Calculated properties

## TiBr4 + SiHCl → Ti(SiHBrCl)Br3 (insertion, gas phase)
ωB97X-D3(BJ) results
Hirshfeld charge on the Ti in the product: 0.27 e
Hirshfeld charge on the Si in the product: 0.19 e